r2SCAN meta-GGA predicts that a neutral zinc-on-gold antisite defect in orthorhombic Zn3Cu3Au2 in Pmmm (32 atoms/cell) has a D(E) averaged from about 0.4 eV below to about 0.4 eV above E_F of 0.262 states/eV per atom.
r2SCAN meta-GGA gives Co3PdNi6 in P21/m a D(E) averaged from about 0.4 eV below to about 0.4 eV above E_F of 0.972 states/eV per atom, a spin polarization near E_F of -71.01 % and a maximum site-projected spin moment of 2.027 Bohr magnetons.